First-principles data

At the r2SCAN level, CaThNb2O8 (space group C2) shows a heat of formation of -3.39 eV/atom.
According to r2SCAN, hexagonal Mo5RuZn2Mg2N10 (space group P63/mmc, #194) has an atomic volume of 9.8 Å^3/atom.
At the r2SCAN+D4 level, orthorhombic SbTeI (space group Pnma, #62) shows a bulk modulus B0 of 18 GPa.
According to PBEsol, the (310) surface of Sc3SnB (space group Pm-3m) has a surface energy γ of 1.74 J/m².
At the PBEsol level, the (221) surface of cubic AlNb6Sb (space group Pm-3, #200) shows a surface energy γ of 2.18 J/m².
According to r2SCAN with the gap of HSE06, with independent particles, PuO3 (space group C2/c) has a k (film, λ = 248 nm) of 0.72 and a film refractive index at 248 nm of 2.36.
According to Meep, on r2SCAN+U with the gap of HSE06, tetragonal CdCu2O4 (space group I41/a, #88) has an extinction ratio of the wire-grid polariser at a wavelength of 365 nm of 28.0 dB and a transmission of the wire grid at 365 nm of 64 %.
According to r2SCAN, rhombohedral Bi4Ge3Se6S6 (space group R3c, #161) has a bulk modulus B0 of 29 GPa.